Computed values

Crystal, Case, Method, Remark, Result
α-cristobalite SiO₂(101) with 4.9 Q³ silanols/nm², "Zr atom (bonded to 4 I, and to O of the surface) of intact adsorbed ZrI4, adsorbed at an areal density of 0.61/nm²", PBEsol ΔSCF on r2SCAN+rVV10 geometries, not checked against measurements; less sure for a transition metal in a compound, Zr 3d5/2 core-level shift with respect to Zr bound to 4 I atoms in gaseous ZrI₄ -0.67 eV
bare monoclinic ZrO2(001), surface Zr atom (bonded to 6 O; 1.1 Å below the surface's top heavy atom; one of 4 alike), r2SCAN ΔSCF on r2SCAN+rVV10 geometries, "its lab check passed, but had no case like this; the surface is metastable, as it has a lower form; less sure for a transition metal in a compound", XPS chemical shift of Zr 3d5/2 from the substrate component -0.14 eV; initial-state component of the Zr 3d5/2 binding energy shift with respect to the substrate line -0.33 eV; final-state (screening) contribution to the Zr 3d5/2 binding energy shift from the substrate line 0.19 eV
bare α-Al2O3(0001), "Zr atom (bonded to 4 N, and to 3 O of the surface) of intact adsorbed Zr(NEtMe)4, coverage 0.73 per nm²", HSE06 ΔSCF on r2SCAN+rVV10 geometries, not checked against measurements; less sure for a transition metal in a compound, core-level Zr 3d5/2 binding-energy shift (relative to Zr bonded to 4 N in gaseous Zr(NEtMe)4) 1.86 eV